Computed values

According to GGA-PBEsol, cubic NbRhCo4 in F-43m (up-up-down-down antiferromagnetic order) has a total magnetic moment per atom of 0.0 μ_B/atom. At the rVV10 level, monoclinic CrSeBr in C2/m shows a total magnetic moment per atom of 1.0 μ_B/atom. At the r2SCAN meta-GGA level, TiAu2 in I4/mmm (+1.2% shear strain between [100] and [001]) shows a total magnetic moment per atom of 0.2 μ_B/atom. At the r2SCAN meta-GGA level, trigonal CuCoRhF6 in P312 (uud state) shows a total magnetic moment per atom of 0.1 μ_B/atom. According to r2SCAN meta-GGA, hexagonal Fe2Si in P-62m (at 6 GPa) has a total magnetic moment per atom of 1.5 μ_B/atom. At the r2SCAN meta-GGA level, TaRhCoZn in F-43m shows a total magnetic moment per atom of 0.3 μ_B/atom. According to MS-B86bl, rhombohedral Fe4NiGa2 in R-3m has a total magnetic moment per atom of 1.3 μ_B/atom. At the GGA-PBEsol level, orthorhombic Nb4Mn3Fe in Pmmm (ε_biax = +1.6% in the (010) plane, all other strains zero) shows a total magnetic moment per atom of 0.1 μ_B/atom. According to PBEsol+U, wurtz-stannite Cu2FeSiS4 (90° spiral magnetic order) has a total magnetic moment per atom of 0.0 μ_B/atom. According to r2SCAN meta-GGA, tetragonal Mn3Pt in P-4m2 ([100] axis strained uniaxially by +1.6%) has a total magnetic moment per atom of 0.0 μ_B/atom. According to r2SCAN meta-GGA, trigonal Ti2TaV3C4 in P-3m1 has a total magnetic moment per atom of 0.2 μ_B/atom. At the LDA+U level, rhombohedral CoRhF6 in R-3 shows a total magnetic moment per atom of 0.5 μ_B/atom. According to r2SCAN meta-GGA, cubic Pd2MnGa in Fm-3m (at 20 GPa) has a total magnetic moment per atom of 1.1 μ_B/atom. According to DFT-LDA, tetragonal VCrIr6 in P4/mmm has a total magnetic moment per atom of 0.1 μ_B/atom. At the rSCAN level, tetragonal TiMn2Mg in P4/mmm (remark: doubtful) shows a total magnetic moment per atom of 1.0 μ_B/atom. According to BEEF-vdW, tetragonal MnCu4S5 in I-4 (ε_biax = +2% in the (001) plane) (remark: doubtful: the smearing may have much effect on the result) has a total magnetic moment per atom of 0.1 μ_B/atom. According to GGA-PBEsol, Mn2Fe3Pt3 in R3m (at 9 GPa) (remark: doubtful) has a total magnetic moment per atom of 0.0 μ_B/atom. According to r2SCAN meta-GGA, orthorhombic Fe3Pt2PdNi6 in Pmm2 (at 5 GPa) has a total magnetic moment per atom of 1.3 μ_B/atom. According to r2SCAN meta-GGA, AuCrS2 in P2/c (remark: not the ground state) has a total magnetic moment per atom of 0.8 μ_B/atom. At the GGA-PBEsol level, Ti2CrN in R3m shows a total magnetic moment per atom of 0.5 μ_B/atom. According to GGA-PBEsol, monoclinic Nb2CoAl4 in Cm (opposite spins on successive (110) layers) has a total magnetic moment per atom of 0.1 μ_B/atom. At the HSE06 hybrid DFT level, Hf2CrMn in Fm-3m (-3% uniaxial strain along [111], other dimensions held) shows a total magnetic moment per atom of 0.7 μ_B/atom. At the HSE06 hybrid DFT level, monoclinic CrGaSe3 in P2_1/m (opposite spins on successive (010) layers) shows a total magnetic moment per atom of 0.0 μ_B/atom. At the PBEsol+SOC level, cubic ZrCo2Ga in Fm-3m (in the ZrPd2Ga lattice) shows a total magnetic moment per atom of 0.3 μ_B/atom. According to RS-DDH, rhombohedral CrInF6 in R-3 has a total magnetic moment per atom of 0.4 μ_B/atom. At the WC level, orthorhombic PbCuPt2O6 in Cmmm shows a total magnetic moment per atom of 0.0 μ_B/atom. At the GGA-PBEsol level, tetragonal BaSrMnZn2As2O2 in I4mm (ε_biax = +0.5% in the (001) plane) shows a total magnetic moment per atom of 0.5 μ_B/atom. According to SCAN+rVV10, cubic NpAl3 in Pm-3m (+4.5% [110] uniaxial strain, lateral dimensions fixed) (remark: not the ground state) has a total magnetic moment per atom of 1.1 μ_B/atom. According to B3LYP, NiPtF6 in R-3 has a total magnetic moment per atom of 0.2 μ_B/atom. When it is measured, the saturation moment per atom is 0.136 μB (LiSbF6 type, 4.2 K, magnetization vs 1/H). According to r2SCAN meta-GGA, tetragonal Co4Ga in I4/m (ε_biax = -2.4% in the (001) plane) has a total magnetic moment per atom of 1.3 μ_B/atom. At the GGA-PBEsol level, tetragonal MnFe2Ni in P4/mmm (ε_biax = -0.8% in the (001) plane) (remark: doubtful) shows a total magnetic moment per atom of 0.7 μ_B/atom. According to GGA-PBEsol, orthorhombic LaMn2SiN in Cmcm (+1.5% [100] uniaxial strain, lateral dimensions fixed) has a total magnetic moment per atom of 0.0 μ_B/atom.